Computed values

Calculations on Na3Sr3AlP4 (P63mc) with HSE06 hybrid DFT yield a theoretical smallest direct gap of 1.79 eV and a theoretical fundamental gap including spin–orbit effects of 1.79 eV.
With r2SCAN meta-GGA, we obtain for CuIrS4 (P21/c) an opaque-surface solar absorptance α_sol of 62 %, a T_vis of a 10 nm film of 44 %, a width of the photon-energy range with hyperbolic dispersion of 0.00 eV and an average interband contribution to Im(ε) in the 800–2500 nm range of 9.9.
With r2SCAN+U, we obtain for MgCoO(PO4) (P-1) a B/G ratio of 1.89, a longitudinal acoustic velocity of 7.71 km/s, a transverse wave speed cT of 4.29 km/s, an average speed of sound of 4.78 km/s, a Debye temperature of 643 K and a κ_min of 1.8 W/m-K.
Calculations on Zr2VRh (P4/mmm) with r2SCAN meta-GGA yield a Zr–Rh nearest-neighbor distance of 2.85 Å and a Zr–V nearest-neighbor distance of 2.90 Å.
With r2SCAN+rVV10 shifted to the HSE06 gap, we obtain for Fr2Cd2S3 (C2/m) a long-wavelength limit of the optical refractive index n∞ of 2.16, an electronic contribution to the dielectric constant of 4.66, a n at 589 nm of 2.30, a double refraction at long wavelengths of 0.071, a Δn(589 nm) of 0.097 and an energy at which direct absorption first reaches 1 per micrometre of 2.41 eV.
Calculations on Tl3La2BiSe6 (C2/m) with r2SCAN+rVV10 yield a Bi quadrupolar coupling constant CQ (absolute value) of 79.7 MHz and a position of the highest-frequency peak in the bismuth NQR spectrum of 13.2 MHz.
Calculations on Pt2TiAl (Pmmn) with r2SCAN meta-GGA yield an Al quadrupolar coupling constant CQ (absolute value) of 2.43 MHz and a position of the highest-frequency peak in the aluminum NQR spectrum of 0.699 MHz.
Calculations on lacunar spinel GaNb4S8 with r2SCAN meta-GGA yield a principal EFG component Vzz at the Ga site of 0.00 ×10²¹ V/m², a principal EFG component Vzz at the Nb site of 3.03 ×10²¹ V/m², an electric field gradient asymmetry η at the niobium nucleus of 0.00, a Nb quadrupolar coupling constant CQ (absolute value) of 23.4 MHz and a position of the highest-frequency peak in the niobium NQR spectrum of 3.90 MHz.